Computed values

* P42/nmc-phase HfO2 with 6.25% La and 6.25% Gd cation substitution, compensated by vacancies on 3.12% of the O sites, stress-free, one quasi-random Hf28La2Gd2O62 cell: r2SCAN+rVV10 (remark: the tetragonal cell is distorted, and is tetragonal only on average) effective coordination number of lanthanum 7.7, average bond distance of La to its bonded neighbors 2.440 Å, effective coordination number of hafnium 6.7, average bond distance of Hf to its bonded neighbors 2.138 Å, effective coordination number of gadolinium 7.0, average bond distance of Gd to its bonded neighbors 2.336 Å
* α-quartz SiO2 [P3221], B on Si's site next to N on O's site, charge -1, spin 1/2, about C1 symmetry, nucleus: O with 2 Si at 1.60 to 1.63 Å, 2.73 Å from the atom with the most spin, the higher in isotropic coupling's size of 2 such: PBEsol on HSE06 geometries isotropic ¹⁷O hyperfine constant A_iso -3.42 MHz, axial component of the ¹⁷O hyperfine tensor, (A∥ − A_iso)/2 -6.16 MHz, ¹⁷O quadrupolar coupling constant CQ -5.00 MHz, N↑ − N↓ in the atom's Voronoi cell 0.035 electrons
* RuAl [Pm-3m], Nb on Ru's site at the top of the slip by [001] on (110): DFT-r2SCAN (remark: not checked against measurements; this method probably overstates the magnetism; the straight path's top, though a path that relaxes sideways is lower) segregation energy at the site closest to the fault plane (negative = bound) -0.061 eV, minimum segregation energy among sites near the fault, negative if attractive -0.095 eV
* splitting of surface-bound SiI2N(C(CH3)(NCH3))(CH3) into surface-bound SiIN(C(CH3)(NCH3))(CH3) and one iodine adatom on the Ni-terminated (100) face of δ-phase Ni2Si (unit cell with b < a < c): harmonic transition-state theory on rev-vdW-DF2 (remark: this method missed its lab check on barriers) log10(k1/s⁻¹), forward step, T = 200 °C 12.0, log10(k1/s⁻¹), forward step, T = 300 °C 12.1, log10(k1/s⁻¹), forward step, T = 400 °C 12.2
* 4H-SiC slab with SiO2-covered polar surfaces, O atom (bonded to 3 Si at 1.75 to 1.78 Å; 1.8 Å from the defect's centre; 4.0 Å into the amorphous SiO2 from the interface at the Si face (0001) of 4H-SiC) at a Si dangling bond (backed by three O) (charge +1; 4.3 Å into the amorphous SiO2 from the interface at the Si face (0001) of 4H-SiC) in a stack: PBEsol ΔSCF on HSE06 geometries (remark: atoms' shifts narrowly missed their lab check; one small model of the interface) O 1s core-level shift (CLS) referenced to the same atom in the defect-free cell 2.73 eV, initial-state contribution to the O 1s core-level shift relative to the same atom without the defect 2.93 eV, final-state contribution to the O 1s core-level shift relative to the same atom without the defect -0.20 eV
* bare Mo(110), reaction MoOF4 → MoF4* + O* at a full inhibitor layer of acetylacetone (enol) (bound by Hacac → C5H7O2* + ½ H2; 3.3 per nm²), 1.54 nm² cell, gas at 10 Pa: transition-state theory on optB88-vdW//r2SCAN+rVV10 (remark: not checked against measurements; each molecule is taken to wait as the bound ion; from a constrained structure, not a true saddle; the adsorbed precursor is ionized, so this holds only at about one per cell; the product can fall back, so it assumes a further step that takes 1 s; with estimated vibrations) log10 of the net turnover frequency in s⁻¹ at 250 °C, neglecting competing reactions -15.6, log10 of the net turnover frequency in s⁻¹ at 400 °C, neglecting competing reactions -15.1, log10 of the net turnover frequency in s⁻¹ at 550 °C, neglecting competing reactions -14.7
* antipolar orthorhombic (Pbca) Hf0.5Zr0.5O2 with Y on 6.25% of the cation sites and compensating vacancies on 1.56% of the O sites, clamped to the polar phase's (111) plane at -2% biaxial strain, in its own lowest orientation, one quasi-random Hf15Zr15Y2O63 cell: r2SCAN+rVV10 effective coordination number of yttrium 6.4, average bond distance of Y to its bonded neighbors 2.236 Å, effective coordination number of hafnium 6.8, average bond distance of Hf to its bonded neighbors 2.119 Å, effective coordination number of zirconium 6.7, average bond distance of Zr to its bonded neighbors 2.132 Å
* La–Ga co-doped polar o-phase Hf0.5Zr0.5O2 (Pca2_1) with La on 6.25% and Ga on 6.25% of cation sites, compensated by vacancies on 3.12% of O sites, stress-free, one quasi-random Hf14Zr14La2Ga2O62 cell, uniform polarization reversal with the polar and spacer layers swapping roles: r2SCAN+rVV10 volume per cation site (TS) 33.96 Å^3, computed band gap (at the transition state) 4.10 eV
* hexagonal La2O3 [P-3m1, #164], Sc at the La position (Sc_La): DFT-HSE06 (remark: less sure for a partly filled d or f shell; r2SCAN misplaces the host's 4f levels; the carriers may be the host's own; a charge may not be stable; the host's gap may be too narrow) transition level ε(0/2+) measured from the VBM 0.99 eV, transition level ε(0/2+) measured down from the CBM 4.29 eV
* the aqueous reaction HF + Ge(OH)(GeH3)(SiH3)2 → GeF(OH)(GeH3)(SiH3) + SiH4, undissociated molecules at 1 mol/L in pure water, no explicit solvent: ωB97M-V/C-PCM//B3LYP-D4 (remark: checked against only a few measurements) ΔrG(25 °C) -57.6 kJ/mol
* gas-phase dissociation Ta(OEt)4 → Ta(OEt)3 + OEt: ωB97M-V//ωB97X-D3(BJ) (remark: not checked against measurements; a structure keeps a stray imaginary mode) 0 K bond dissociation energy 3.72 eV
* 4H-CSi, complex formed by the Si vacancy and Sn at the Si position (V_Si–Sn_Si), in the lowest form on its migration path: DFT-PBEsol (remark: a rival form or path lies close; not checked against measurements) relaxation volume of the defect with charge -2, electron chemical potential at the VBM 12.3 Å^3, V_rel (q = -2, EF = CBM) 11.9 Å^3
* Nb [Im-3m], La on Nb's site: RPBE + defect scattering theory specific residual resistivity (dilute limit) 4.49 μΩ cm per at.%
* low-density amorphous InGaZnO4 (4.75 g/cm³), O atom (bonded to 2 In and 1 Ga; 2.73 Å from the defect) at an O vacancy holding two H (charge 0; as two H on metals; the missing O was bonded to 1 In, 1 Ga and 1 Zn; nearest metals Ga at 2.0 Å, Zn at 2.2 Å, In at 2.2 Å, Ga at 3.0 Å and Zn at 3.7 Å): LAK on r2SCAN geometries (remark: such values missed their lab check; a learned potential made the glass; the sign means little, as η is near 1) C_Q(¹⁷O) -4.99 MHz
* CoSi2(111) (bare, Si-Co-Si termination), Ti atom (bonded to 4 N, and to Co of the surface) of intact adsorbed Ti(NMe2)4, coverage 0.91 per nm²: PBEsol ΔSCF on r2SCAN+rVV10 geometries (remark: not checked against measurements; less sure for a transition metal in a compound) core-level Ti 2p3/2 binding-energy shift (relative to Ti bonded to 4 N in gaseous Ti(NMe2)4, after adding the adsorbate-free surface's work function) 0.07 eV
* isolated slab of 6 cation layers cleaved from bulk brookite TiO2 parallel to (001), indexed on a 9.2 × 5.4 × 5.1 Å cell, with 1 × (O replaced by 2 F) on each face per 50 Å² cell: one-shot HSE06 on r2SCAN+rVV10 orbitals and geometries (remark: not checked against measurements) surface energy σ (mean of both faces, relative to the crystal and free HF and H2O at 0 K) 0.43 J m⁻², energy of the exchange reaction between the bare film and HF, evolving H2O, per O replaced by 2 F (negative if exothermic) -1.603 eV, ionisation energy change ΔIE from the bare film (bulk band-edge reference, two-face average) 0.31 eV
* gas-phase dissociative electron attachment e⁻ + SnH2(iPr) → SnH2 + iPr⁻: r2SCAN-D4//ωB97X-D3(BJ) (remark: not checked against measurements) Eth (thermochemical, 0 K) 1.76 eV
* CuAl2 [I4/mcm], free-standing 1.98 nm thick (110) film, 19 atomic layers, both faces Al-terminated and cut 0.77 Å above the next Cu layer, 300 K, current along [1-1-1]: PBEsol on rescaled r2SCAN geometries (remark: not checked against measurements) ballistic conductance per unit width 23.5 G₀/nm, ballistic Landauer conductance per cross-sectional area G/A 0.918 ×10¹⁵ S/m², conductance per unit cross section relative to bulk in the ballistic limit 0.934, ratio of electrical conductivity to that of the bulk for a common constant relaxation time 0.786
* gaseous SiH(NSi2H6), name: (disilylamido)hydridosilicon: ωB97M-V without VV10//ωB97X-D3(BJ) total dipole moment 0.51 D
* N2OSi2 [Cmc21, #36], Be at the Si position (Be_Si), with the pure elements as reservoirs: DFT-HSE06 (remark: not checked against measurements) defect formation energy at mid-gap 1.86 eV, most stable charge state with the Fermi level at midgap -2 e, ΔEf(q = 0) with the Fermi energy at the VBM 5.10 eV, ΔEf(q = -1) with the Fermi energy at the VBM 6.46 eV, ΔEf(q = -2) with the Fermi energy at the VBM 8.46 eV
* alpha-GaN, complex formed by the N vacancy and Fe at the Ga position (V_N–Fe_Ga), charge 0, spin 2, about Cs symmetry: r2SCAN on HSE06 geometries net spin magnetization summed over all Fe sites 3.59 electrons, net spin magnetization summed over all Ga sites 0.06 electrons, net spin magnetization summed over all N sites 0.35 electrons
* one N atom filling a single Si vacancy in the top atomic layer of the Si-terminated (10-12) facet of TaSi2, N relaxes off the site: rev-vdW-DF2 (remark: this method missed its lab check on pure metals) E_subst for N replacing Si, with μ(N) = E(NH3, gas) − (3/2)E(H2, gas) and μ(Si) = E(solid Si) per atom 1.20 eV, solute segregation energy (zero at the corresponding site 4.2 Å deep, negative where this site is more stable) -1.71 eV
* amorphous In-Ga-Zn oxide (In:Ga:Zn = 10:1:1), In atom (with a share of the trapped electrons; neighbours O at 2.08, 2.17, 2.19 and 2.20 Å; nearest metal In at 2.92 Å; 2.45 Å from the defect) at an O vacancy holding one H (charge -1; as H on metal; the missing O was bonded to 4 In; nearest metals In at 2.2 Å, In at 2.4 Å, In at 2.5 Å, In at 2.6 Å and In at 2.6 Å): DFT-r2SCAN (remark: not checked against measurements; a learned potential made the glass; it may ionize in a larger cell; metals trap two of the electrons, and in HSE06 such forms are almost never as stable as charge +1; without the cell's charged background, about 0.2 eV higher per unit of positive charge; with the core hole its sign may differ) In 1s BE shift (initial state only) vs. mean In BE of the defect-free film 0.28 eV, In 1s binding energy shift in the initial-state approximation, relative to the same atom without the defect -0.08 eV
* SiO2 on (001) silicon (model 3), Si atom (bonded to 1 Cl at 2.07 Å and 3 Si at 2.30 to 2.37 Å; bonded to the added Cl; 0.9 Å into the Si from the interface) at a Si dangling bond (backed by three Si, a centre of the Pb family) with added Cl (charge 0; 0.2 Å into the Si from the interface) in a stack: DFT-HSE06 (remark: one small model of the interface) ground-state Si partial charge from intrinsic atomic orbitals 0.25 e
* clean TiN(100) surface, reaction Mo(PhEt)2 → C16H19Mo* + H* (by C-H scission, on the surface's metal atoms; Mo(PhEt)2 = bis(ethylbenzene)molybdenum) at a full inhibitor layer of aniline (bound by aniline → C6H6N* + ½ H2; 4.5 per nm²), less one molecule per cell,, 1.78 nm² cell, gas at 10 Pa: transition-state theory on optB88-vdW//r2SCAN+rVV10 (remark: not checked against measurements; a structure isn't fully relaxed; other bonds change too; with estimated vibrations) log10 of the reactive sticking coefficient at 250 °C -11.5
* diamond cubic Si, Co substitutional (Co_Si), charge -1, spin 1, about Cs symmetry, nucleus: Si with 1 Co at 2.33 Å and 3 Si at 2.34 to 2.37 Å, 2.33 Å from the atom with the most spin: r2SCAN on HSE06 geometries (remark: rough, as it's sensitive to the k-mesh; the isotropic part lacks core polarization) ²⁹Si isotropic hyperfine coupling constant 32.9 MHz, anisotropic HF interaction constant b for ²⁹Si (defined by A∥ = a + 2b) 3.95 MHz
* dissociation of CHClBr2 into CClBr2 and H in the gas phase: PBE0-D3(BJ)//ωB97X-D3(BJ) (remark: not checked against measurements) 0 K bond dissociation energy 3.76 eV
* pristine Ir(111), surface Ir atom (bonded to H and 9 Ir; 0.1 Å above the adsorbate-free surface's top heavy atom) beside the adsorbed product of the step NH3 → NH2* + H* (NH3 dissociates at a bond to H), coverage 0.98 per nm²: r2SCAN on r2SCAN+rVV10 geometries (remark: the product may have lower forms) ground-state partial charge on Ir from Bader analysis -0.04 e, Ir Bader charge (core-hole state, incl. hole charge) -0.22 e
* bare cubic TaN(100), distorted, reaction H2 → H* + H* (on the surface's metal atoms), 1.54 nm² cell: r2SCAN+rVV10 (remark: this method missed its lab check on barriers; a structure isn't fully relaxed; the ideal slab's distortion is peculiar to this cell) activation energy from the adsorbed state 0.33 eV, transition-state energy relative to the separated reactants 0.13 eV
* N occupying the oxygen site in amorphous 3:1:1 In-Ga-Zn oxide, at an O site originally bonded to In at 2.09 Å, In at 2.12 Å, In at 2.15 Å: DFT-r2SCAN (remark: a learned potential made the glass; not checked against measurements, and a related check on crystals missed; a single hole may be bound too weakly; one site in one model) effective two-electron correlation energy (U_eff) 0.86 eV
* MoSi2 [I4/mmm], C11b structure, in biaxial tension in (001), equal strains in the plane, free along its normal: DFT-r2SCAN out-of-plane strain at 12% biaxial strain -3.1 %, out-of-plane strain at 14% biaxial strain -3.8 %, out-of-plane strain at 16% biaxial strain -4.6 %, out-of-plane strain at 18% biaxial strain -5.4 %
* a Si dangling bond (backed by two Si and one O) near the interface of Al2O3 on Si(001), 0.6 Å into the Si from interface 2, the lower (001) face of Si against Al2O3, total charge 0, reaction: Si• + H2 → Si-H + H: HSE06 + transition-state theory with a kT/h prefactor (remark: one path at one site in one model; the released atom ends up bonded, not free; this method missed its lab check) lg(kf/s⁻¹), ZPE-corrected, at 125 °C 3.1, lg(kf/s⁻¹), ZPE-corrected, at 400 °C 7.3